Calculated properties

## Sc2Si3N4O3 (P-42_1m, tetragonal)
AM05 results
orientationally averaged effective hole mass (harmonic average): 1.886 m_0

## Y3Si6N11 (P4bm), +2% uniaxial strain along [001]
mBJ results
orientationally averaged effective hole mass (harmonic average): 1.691 m_0

## CsLi3S2 (P-3m1, trigonal), -1% biaxial strain in the (0001) plane
PW91 results
orientationally averaged effective hole mass (harmonic average): 2.598 m_0

## rock-salt KF, +2% uniaxial strain along [001]
PBE+D3(BJ) results
remark: doubtful
orientationally averaged effective hole mass (harmonic average): 2.795 m_0

## Sc2Se3 (Pnma, orthorhombic), -1% biaxial strain in the (100) plane
r²SCAN results
orientationally averaged effective hole mass (harmonic average): 0.564 m_0
E(ε) − E(0): 1.975 meV atom⁻¹
average in-plane stress (σ_xx + σ_yy)/2 (tensile > 0): -1.401 GPa

## AlBN2 (R3m, rhombohedral), +1% uniaxial strain along [0001], other dimensions held
DFT-LDA results
remark: doubtful
orientationally averaged effective hole mass (harmonic average): 0.719 m_0

## Cs2PbSnI6 (P4/mmm, tetragonal)
GGA-PBE results
orientationally averaged effective hole mass (harmonic average): 0.098 m_0

## rhombohedral Al4C3, +1.2% biaxial strain in the (11-20) plane
GGA-PBE results
orientationally averaged effective hole mass (harmonic average): 0.687 m_0
E(ε) − E(0): 3.540 meV atom⁻¹
average in-plane stress (σ_xx + σ_yy)/2 (tensile > 0): 4.032 GPa

## SnYSbTe4, atomically thin sheet
revTPSS results
orientationally averaged effective hole mass (harmonic average): 0.232 m_0

## Zn2STe (P3m1, trigonal), -0.75% biaxial strain in the (11-20) plane
GGA-PBEsol results
remark: doubtful: the gap is so narrow that the bands may be inverted
orientationally averaged effective hole mass (harmonic average): 0.225 m_0

## In2Al3Sb5 (R3m, rhombohedral)
r2SCAN+D3(BJ) results
orientationally averaged effective hole mass (harmonic average): 0.152 m_0

## MgZn2O3 (Cm, monoclinic), +2.4% uniaxial strain along [100]
DFT-LDA results
orientationally averaged effective hole mass (harmonic average): 0.669 m_0

## HfZr3O8 (I4/mmm, tetragonal)
GGA-PBE results
remark: doubtful
orientationally averaged effective hole mass (harmonic average): 0.902 m_0

## TaVO5 (Cm)
rSCAN results
orientationally averaged effective hole mass (harmonic average): 2.229 m_0

## ScAlO3 (R32), at 4 GPa
DFT-LDA results
remark: doubtful
orientationally averaged effective hole mass (harmonic average): 1.741 m_0

## ZrSnS2Se2 (P3m1, trigonal)
PBE+D3(BJ) results
orientationally averaged effective hole mass (harmonic average): 0.333 m_0